Calculated properties

SrPd2Pt (space group R-3m); r²SCAN; worst-axis resistivity scaling figure of merit ρ_0 × λ: 25.6 ×10⁻¹⁶ Ω m²
tetragonal V4WIr5 (space group #123); r²SCAN; worst-axis resistivity scaling figure of merit ρ_0 × λ: 10.7 ×10⁻¹⁶ Ω m²; transport spin polarisation: 3 %
orthorhombic Mg3Pd3In2 (space group #71); r²SCAN; worst-axis resistivity scaling figure of merit ρ_0 × λ: 21.9 ×10⁻¹⁶ Ω m²
ScTa4C4 (space group I4/m); r²SCAN; worst-axis resistivity scaling figure of merit ρ_0 × λ: 33.3 ×10⁻¹⁶ Ω m²
orthorhombic ScAu2Ge (space group #63); r²SCAN; worst-axis resistivity scaling figure of merit ρ_0 × λ: 29.7 ×10⁻¹⁶ Ω m²
monoclinic Ti4Pd3Au2 (space group #12); r²SCAN; worst-axis resistivity scaling figure of merit ρ_0 × λ: 25.0 ×10⁻¹⁶ Ω m²
orthorhombic Sc4MgCu3 (space group #47); r²SCAN; worst-axis resistivity scaling figure of merit ρ_0 × λ: 15.5 ×10⁻¹⁶ Ω m²
tetragonal BaTiRhP2 (space group #119); r²SCAN; worst-axis resistivity scaling figure of merit ρ_0 × λ: 101 ×10⁻¹⁶ Ω m²
monoclinic Li3Cd2PtO6 (space group #12); r²SCAN; worst-axis resistivity scaling figure of merit ρ_0 × λ: 66.3 ×10⁻¹⁶ Ω m²; transport spin polarisation: -98 %
tetragonal Zr6MoAu (space group #139); r²SCAN; worst-axis resistivity scaling figure of merit ρ_0 × λ: 17.9 ×10⁻¹⁶ Ω m²
LaY5Ag6 (space group Cmmm); r²SCAN; worst-axis resistivity scaling figure of merit ρ_0 × λ: 17.6 ×10⁻¹⁶ Ω m²
hexagonal CaPd2Ga3 (space group #191); r²SCAN; worst-axis resistivity scaling figure of merit ρ_0 × λ: 22.0 ×10⁻¹⁶ Ω m²
MnIr2 (space group Pnma); r²SCAN; worst-axis resistivity scaling figure of merit ρ_0 × λ: 26.7 ×10⁻¹⁶ Ω m²
tetragonal La2Ir4Ge3P (space group #115); r²SCAN; worst-axis resistivity scaling figure of merit ρ_0 × λ: 85.4 ×10⁻¹⁶ Ω m²
Hf2Pd6Au (space group C2/m); r²SCAN; worst-axis resistivity scaling figure of merit ρ_0 × λ: 17.6 ×10⁻¹⁶ Ω m²
hexagonal URhGa (space group #189); r²SCAN; worst-axis resistivity scaling figure of merit ρ_0 × λ: 40.0 ×10⁻¹⁶ Ω m²
Rh5PdSn3 (space group P63/mcm); r²SCAN; worst-axis resistivity scaling figure of merit ρ_0 × λ: 20.6 ×10⁻¹⁶ Ω m²
monoclinic RhIrB (space group #11); r²SCAN; worst-axis resistivity scaling figure of merit ρ_0 × λ: 11.3 ×10⁻¹⁶ Ω m²
tetragonal LaRhGe2Si (space group #107); r²SCAN; worst-axis resistivity scaling figure of merit ρ_0 × λ: 18.8 ×10⁻¹⁶ Ω m²
monoclinic Ho2RhGe2 (space group #12); r²SCAN; worst-axis resistivity scaling figure of merit ρ_0 × λ: 35.2 ×10⁻¹⁶ Ω m²
Y2NS (space group P63/mmc); r²SCAN; worst-axis resistivity scaling figure of merit ρ_0 × λ: 57.0 ×10⁻¹⁶ Ω m²
trigonal Y2Rh12Si7 (space group #147); r²SCAN; worst-axis resistivity scaling figure of merit ρ_0 × λ: 36.5 ×10⁻¹⁶ Ω m²
tetragonal V4Ru4Rh5 (space group #87); r²SCAN; worst-axis resistivity scaling figure of merit ρ_0 × λ: 15.2 ×10⁻¹⁶ Ω m²
Sr2ScAg3Sn4 (space group P-4m2); r²SCAN; worst-axis resistivity scaling figure of merit ρ_0 × λ: 219 ×10⁻¹⁶ Ω m²